{"compound": "dried amorphous SiO2, with strained, exposed Si and 1.4 free OH per nm²", "system": "surface Si atom (bonded to 4 O, and to N of the adsorbate; 1.5 Å below the adsorbate-free surface's top heavy atom) beside intact adsorbed trisilylamine, coverage 0.69 per nm²", "method": "r2SCAN on r2SCAN+rVV10 geometries", "remark": "one small patch, and a learned potential made the glass; the surface is metastable, as it has a lower form; at best metastable, as a reacted form is lower", "Bader atomic charge q(Si) in the electronic ground state [e]": 3.20, "Bader charge of Si with the core hole (hole charge included) [e]": 3.25}